{"compound": "amorphous In-Zn-O with In:Zn = 1:1", "system": "O atom (bonded to 2 In and 2 Zn; 3.63 Å from the defect) at an O vacancy holding one H (charge +1; as H on metal; the missing O was bonded to 1 In and 2 Zn; nearest metals Zn at 1.8 Å, In at 2.1 Å, Zn at 2.4 Å, Zn at 3.4 Å and Zn at 3.5 Å)", "method": "DFT-r2SCAN", "remark": "not checked against measurements; a learned potential made the glass; the structure isn't a minimum in HSE06; without the cell's charged background, about 0.2 eV higher per unit of positive charge; with the core hole its sign may differ", "initial-state O 1s binding-energy shift (relative to its element's mean in the defect-free film) [eV]": 0.60, "initial-state O 1s binding-energy shift (relative to the same atom without the defect) [eV]": 0.21}